compound, system, method, remark, result
"Si(100)-(2×1), with one F on each dimer atom", "etch step (*Si)2(*SiF)Si• + CH2F2(g) → (*Si)2(*SiF)SiF + CH2F(g) (the dangling bond taking F from CH2F2), 1.18 nm² cell", HSE06-D3(BJ)//r²SCAN+rVV10, not checked against measurements, reactant adsorption energy (negative if bound) -0.36 eV; reaction energy from separated reactants to separated products -0.37 eV; reaction energy before product desorption (relative to isolated reactants) -0.68 eV; desorption energy E_des of the volatile product 0.30 eV
"dimer-reconstructed (100) face of Si₀.₅Ge₀.₅ with OH bound to each dimer's silicon atom and H to its germanium partner, alternating sides along the row", "etch step (*Ge)(*GeH)(*Si)Si(OH) + HF(g) → (*Ge)(*GeH)(*Si)SiF + H2O(g) (HF replacing OH), reacting Si initially bonded to O (1.66 Å), Si (2.36 Å), Ge (2.40 Å) and Ge (2.47 Å), breaking the 1.66 Å bond, cell area 1.22 nm²", HSE06-D3(BJ)//r²SCAN+rVV10 with a ωB97M-V cluster correction, not checked against measurements; one random arrangement of the alloy, reactant adsorption energy (negative if bound) -0.62 eV; reaction energy from separated reactants to separated products -0.39 eV; reaction energy before product desorption (relative to isolated reactants) -0.70 eV; desorption energy E_des of the volatile product 0.31 eV
uncovered (101̄0) surface of beta-phase Si₃N₄, "etch step CH3Cl(g) → CH3 (on 1 N) + Cl (on 1 Si), with the surface's N-Si parted (CH3Cl breaking its C-Cl bond), 1.32 nm² slab model", r²SCAN+rVV10, not checked against measurements, reactant adsorption energy (negative if bound) -1.23 eV; relative energy of the product (separated reactants = 0) -4.27 eV
amorphous SiO₂ with a surface OH density of 4.1 nm⁻², "etch step (*O)3SiF + PF3(g) → (*O)2SiF2 + *OPF2 (PF3 breaking the Si-O back bond), reacting Si: initial d(Si-F) = 1.58 Å, d(Si-O) = 1.60, 1.61, 1.63 Å, 1.63 Å bond broken, 1.45 nm² supercell", RPBE//r²SCAN+rVV10, "not checked against measurements; one patch of a glass that a learned potential made; one site of one small amorphous model; the reference surface relaxed to a lower form; the surface is metastable, as it has a lower form", reactant adsorption energy (negative if bound) 0.28 eV; relative energy of the product (separated reactants = 0) -0.70 eV
bare Ge(001)-2×1 surface, "reaction BH3(g) → BH2* + H* (dissociative adsorption) at the two atoms of one dimer (bare Ge and bare Ge), lateral cell area of 2.56 nm²", RPBE//r²SCAN+rVV10, not checked against measurements, adsorption energy before reaction (negative if bound) -0.88 eV
"W(110), with half a layer of O in threefold hollows (2×1)", "etch step *W + *OH + HCl(g) → *W-Cl + H2O(g) (HCl turning OH into H2O; once the site has reacted with 1 HCl), A = 1.13 nm² per surface cell", r²SCAN+rVV10, not checked against measurements, "adsorption energy before reaction (negative if bound) -0.49 eV; reaction energy from the separated reactants to the separated products -0.12 eV; energy of the separated products relative to the separated reactants, at the most favourable site found -0.41 eV; ΔE from separated reactants to adsorbed products, prior to desorption -0.86 eV"
(0001)-oriented 4H-SiC in which every outermost silicon atom carries one hydrogen atom, "etch step (*C)3SiH + H2O(g) → (*C)2SiH(OH) + *CH (H2O breaking the Si-C back bond), 0.98 nm² slab model", RPBE//r²SCAN+rVV10, not checked against measurements; on the hexagonally stacked one of this polytype's two terraces, reactant adsorption energy (negative if bound) 0.05 eV; relative energy of the product (separated reactants = 0) 1.55 eV